Computed values

Formula	Case	Functional	Remark	Result
amorphous phase of In-Ga-Zn-O with 3:1:2 cation stoichiometry	In atom (bonded to 6 O at 2.06 to 2.41 Å), defect-free, quenched sample 1	HSE06 on r2SCAN geometries	such values missed their lab check, which had only other elements; a learned potential made the glass	C_Q(¹¹⁵In) 273 MHz
InGaZnO₄ (amorphous)	In atom (with a share of the trapped electrons; neighbours O at 2.09, 2.10, 2.23 and 2.37 Å; nearest metal In at 2.81 Å; 1.96 Å from the defect) at an O vacancy (charge 0; the missing O was bonded to 2 In and 1 Zn; nearest metals In at 1.7 Å, In at 2.0 Å, Zn at 2.6 Å, Ga at 3.4 Å and Ga at 3.7 Å)	LAK on r2SCAN geometries	such values missed their lab check, which had only other elements; a learned potential made the glass; the sign means little, as η is near 1	C_Q(¹¹⁵In) -165 MHz; asymmetry η_Q of the quadrupole coupling tensor 0.99
amorphous In-Ga-Zn oxide (In:Ga:Zn = 1:2:1)	In atom (bonded to 6 O; 3.84 Å from the defect) at an O vacancy holding one H (charge -1; as H on metal; the missing O was bonded to 1 In, 2 Ga and 1 Zn; nearest metals Ga at 1.8 Å, In at 2.0 Å, In at 2.2 Å, Zn at 2.5 Å and In at 3.2 Å)	r²SCAN	such values missed their lab check, which had only other elements; a learned potential made the glass; the structure isn't a minimum in HSE06; metals trap two of the electrons, and in HSE06 such forms are almost never as stable as charge +1	C_Q(¹¹⁵In) 126 MHz; asymmetry η_Q of the quadrupole coupling tensor 0.49
amorphous In-Ga-O with In:Ga = 1:2	In atom (bonded to 5 O at 2.06 to 2.24 Å), defect-free, quenched sample 2	r2SCAN with semicore states	such values missed their lab check, which had only other elements; a learned potential made the glass	C_Q(¹¹⁵In) 131 MHz
amorphous phase of In-Ga-Zn-O with 5:1:3 cation stoichiometry	In atom (bonded to 5 O at 2.05 to 2.46 Å), defect-free, quenched sample 3	HSE06 on r2SCAN geometries	such values missed their lab check, which had only other elements; a learned potential made the glass	C_Q(¹¹⁵In) 234 MHz
amorphous phase of In-Ga-Zn-O with 3:1:1 cation stoichiometry	In atom (bonded to 5 O; 2.59 Å from the defect) at an O vacancy holding one H (charge +1; as H on metal; the missing O was bonded to 2 In and 1 Ga; nearest metals Ga at 1.6 Å, In at 2.2 Å, In at 2.6 Å, In at 3.2 Å and In at 3.6 Å)	HSE06 on r2SCAN geometries	such values missed their lab check, which had only other elements; a learned potential made the glass	C_Q(¹¹⁵In) 352 MHz
In₂O₃ (amorphous)	In atom (bonded to 5 O; 3.17 Å from the defect) at an O vacancy holding one H (charge -1; as H on metal; the missing O was bonded to 3 In; nearest metals In at 2.1 Å, In at 2.4 Å, In at 2.5 Å, In at 3.2 Å and In at 3.6 Å)	HSE06 on r2SCAN geometries	such values missed their lab check, which had only other elements; a learned potential made the glass; it may ionize in a larger cell; metals trap two of the electrons, and in HSE06 such forms are almost never as stable as charge +1; includes a lasting rearrangement of the glass	C_Q(¹¹⁵In) 196 MHz
amorphous phase of In-Ga-Zn-O with 5:1:6 cation stoichiometry	In atom (bonded to 6 O; 3.91 Å from the defect) at interstitial H (charge +1; as a hydroxyl; nearest metals Zn at 2.6 Å, Zn at 2.6 Å, In at 2.6 Å, Zn at 2.8 Å and Zn at 2.8 Å)	LAK on r2SCAN geometries	such values missed their lab check, which had only other elements; a learned potential made the glass; includes a lasting rearrangement of the glass	C_Q(¹¹⁵In) -211 MHz
amorphous In-Ga-Zn oxide (In:Ga:Zn = 4:2:3)	In atom (bonded to 6 O at 2.07 to 2.35 Å), defect-free, quenched sample 1	r²SCAN	such values missed their lab check, which had only other elements; a learned potential made the glass	C_Q(¹¹⁵In) -289 MHz; asymmetry η_Q of the quadrupole coupling tensor 0.17
amorphous phase of In-Ga-Zn-O with 2:1:1 cation stoichiometry	In atom (bonded to 6 O; 3.89 Å from the defect) at an O vacancy (charge 0; the missing O was bonded to 2 In and 1 Ga; nearest metals Ga at 1.6 Å, In at 1.7 Å, In at 2.2 Å, Zn at 3.8 Å and In at 3.9 Å)	r²SCAN	such values missed their lab check, which had only other elements; a learned potential made the glass	C_Q(¹¹⁵In) 161 MHz; asymmetry η_Q of the quadrupole coupling tensor 0.66
amorphous phase of In-Ga-Zn-O with 2:3:1 cation stoichiometry	In atom (bonded to 5 O; 3.90 Å from the defect) at an O vacancy holding one H (charge -1; as H on metal; the missing O was bonded to 1 In and 2 Ga; nearest metals Ga at 1.8 Å, Ga at 1.8 Å, In at 2.1 Å, Ga at 3.6 Å and Ga at 3.6 Å)	LAK on r2SCAN geometries	such values missed their lab check, which had only other elements; a learned potential made the glass; it may ionize in a larger cell; metals trap two of the electrons, and in HSE06 such forms are almost never as stable as charge +1	C_Q(¹¹⁵In) -142 MHz
amorphous phase of In-Ga-Zn-O with 1:3:6 cation stoichiometry	In atom (neighbours O at 2.05, 2.21, 2.24 and 2.30 Å; H at 1.72 Å; nearest metal Zn at 3.02 Å; 1.72 Å from the defect) at an O vacancy holding two H (charge 0; as two H on metals; the missing O was bonded to 1 In, 1 Ga and 2 Zn; nearest metals Ga at 1.8 Å, Zn at 1.8 Å, Zn at 2.5 Å, In at 2.9 Å and Zn at 3.5 Å)	r²SCAN	such values missed their lab check, which had only other elements; a learned potential made the glass; includes a lasting rearrangement of the glass	C_Q(¹¹⁵In) -566 MHz; asymmetry η_Q of the quadrupole coupling tensor 0.70